PBEsol gives the (110) surface plane of Fe6Al2C (space group Fm-3m) a work function φ of 4.3 eV.